First-principles data

SevenNet-0 (machine-learned potential) predicts that Li4TeSeO6 (P1) (2 + 2 superlattice) has a mean atomic volume of 13 Å3/atom.

rVV10 gives ZrWSSe3 (P-3m1) (2 + 2 superlattice) a mean atomic volume of 23 Å3/atom.